DFT results

[ωB97M-V/SMD//B3LYP-D4 with 12 explicit outer waters] [Ga(C6H4O2)3]³⁻(aq), octahedral, singlet, ligand bound by 6 phenolic O; ligand, in any protonation state: catecholate: total IAO charge on the outer water molecules = -0.68 e